Simulation summary

When half-Heusler MgAuSn is calculated with r²SCAN, the bulk modulus is 80 GPa.